[rev-vdW-DF2] Sb5Se8 (F-43m, cubic): density of states within about 0.4 eV of the Fermi level = 0.225 states/eV per atom